[BEEF-vdW] AlGa₂Ir₃ (space group P4/mmm): calculated band gap = 0.00 eV
[r²SCAN] Ag₂In₃Ir (space group P2/m): ΔEf = 0.06 eV atom⁻¹
[HSE06+D3(BJ)] BiSe₃Tl (space group R3m), in the BiInSe₃ lattice: calculated minimum direct energy gap = 1.058 eV
[Stillinger-Weber (force field)] Hg4SeTe3 (space group I-42m): Voigt–Reuss–Hill shear modulus = 15.29 GPa, Young's modulus (Voigt–Reuss–Hill average) = 41.15 GPa, C11 = 59.70 GPa, C12 = 36.79 GPa, C13 = 36.83 GPa, C33 = 59.52 GPa
[PET-OMat-S (machine-learned potential)] chalcopyrite MgSnAs2 (space group I-42d): ΔEf = -0.30 eV atom⁻¹
[GGA-PBEsol] Cu₂LaPt₃ (space group P6/mmm), in the LaNi₃Cu₂ lattice: calculated band gap = 0.00 eV
[GGA-PBEsol] AgInO₈Se₂ (space group C2/m): electron band mass = 0.40 m_0
[HSE] CaHfPt₂Ti (space group I4̄m2): volume = 21.4 Å^3/atom
[r²SCAN] CaPbHf2O6 (space group Imm2), +3% biaxial strain in the (100) plane: lowest ω_opt(Γ) (< 0 if imaginary) = -43.07 cm⁻¹, mean electronic dielectric constant ε∞ = 4.927, mean long-wavelength refractive index = 2.220
[GGA-PBEsol] Mg3Sc2Os (space group P4/mmm): volume = 20.7 Å^3/atom
[r²SCAN] SbSc₃Se₂ (space group Immm), at p = 0.5 GPa: calculated band gap = 0.00 eV
[HSE] Sn2Ge3C (space group P3m1), +1.2% biaxial strain in the (10-10) plane: N(E) within ~0.2 eV of EF = 0.094 states/eV per atom, strain energy = 3.358 meV/atom, avg. in-plane stress (+ = tension) = 1.939 GPa